DFT results

Within r²SCAN, the (100) surface plane of Zr-Pt-In compound ZrPt2In7 (space group I4/mmm) is found to have an E_vac − E_F of 4.43 eV.
pilsenite (Bi4Te3) was studied in r²SCAN+rVV10, where its B_0 equals 36 GPa.
CaMn23F48 (calcium manganese fluoride) (space group P1) was studied in r²SCAN+U, where its B_0 equals 76 GPa.
Within r²SCAN, the (001) surface plane of BaAu2P4 (barium gold phosphide) (space group Fddd) is found to have a valence band maximum below the vacuum level of 2.34 eV.
Within r²SCAN+rVV10, S3SeZn4 (space group I-42m) is found to have a cell volume per atom of 20.1 Å3/atom.
BCo6Si2 (space group P-62m) was studied in r²SCAN, where its B_0 equals 230 GPa.
Zr2RhGe2 (zirconium rhodium germanide) (space group C2/m) was studied in r²SCAN, where its surface energy γ of the lowest-energy face in its most stable termination equals 1.22 J/m2 and its Φ (lowest-energy face, lowest-energy termination) equals 4.42 eV.
Ag26ZnF27 (space group Fm-3m) was studied in r²SCAN, where its enthalpy of formation equals -1.20 eV atom⁻¹.
Within HSE06, Sr4ZrN4 (strontium zirconium nitride) (space group P-1) is found to have an enthalpy of formation of -0.94 eV atom⁻¹.
Ca2Ga2O5 (space group Ima2) was studied in r²SCAN+rVV10, where its net magnetic moment μ equals 0.00 Bohr magnetons per atom.
Within GGA-PBEsol, a (01-12)-oriented CCrGeV surface (space group P-3m1) (nonmagnetic calculation) is found to have a surface formation energy of 2.11 J/m2.
Within r²SCAN+rVV10, the (10-11) surface plane of Y-Rh-Al compound Y2Rh3Al (space group R-3m) is found to have a surface formation energy of 1.96 J/m2.
Within GGA-PBEsol, the Ca-Al compound CaAl4 (space group I4/mmm) is found to have a B_0 of 59 GPa.
Sc2CrF9 (scandium chromium fluoride) (space group P-3m1) was studied in r²SCAN, where its site magnetic moment (max.) equals 2.39 μB, its saturation magnetic polarisation J_s equals 0.00 T and its magnetic energy difference ΔE = E_other − E_FM (lowest-energy other order) equals -1 meV per magnetic atom.
Within HSE06, TlBiS2 (space group R-3m) is found to have a calculated band gap E_g of 0.84 eV. Experimentally, it has a band gap of 0.4 eV.
Within r²SCAN, the (001) surface of Ti8C4N3 (space group C2/m) is found to have a surface formation energy of 1.79 J/m2.
HfMnAs (space group Pnma) was studied in r²SCAN+rVV10, where its net magnetic moment μ equals 0.00 Bohr magnetons per atom.
Within r²SCAN, the (010) surface plane of LiErW2O8 (lithium erbium tungsten oxide) (space group P2/c) is found to have a surface formation energy of 0.58 J/m2.
Within r²SCAN, Li3CoFe2O6 (lithium cobalt iron oxide) (space group C2/m) is found to have a rigidity modulus of 79 GPa and a tensile modulus of 199 GPa.
β-copper(II) pyrovanadate (space group C2/c) was studied in r²SCAN, where its ρ_calc equals 3.87 g/cc, its formation energy ΔE_cp relative to the most competing phases equals -7 meV per atom and its cohesive energy per atom equals 5.25 eV atom⁻¹. Measurements on it find a density of 3.869 g/cm³ (β (ziesite), calculated from X-ray cell).
Within HSE06, CaNbF6 (calcium niobium fluoride) (space group R-3m) (remark: the magnetic order is undecided) is found to have a net magnetic moment μ of 0.12 Bohr magnetons per atom.
SrPd4Te2 (strontium palladium telluride) (space group P4_2/mnm) was studied in r²SCAN, where its cell volume per atom equals 20.5 Å3/atom.
As7AuIn24Se24 (space group P1) was studied in r²SCAN+rVV10, where its enthalpy of formation equals -0.53 eV atom⁻¹.
Y12Pd5In (space group Immm) was studied in r²SCAN, where its ρ_calc equals 5.97 g/cc, its formation energy ΔE_cp relative to the most competing phases equals 4 meV per atom, its cohesive energy per atom equals 4.63 eV atom⁻¹ and its DOS at E_F equals 0.79 per eV per atom.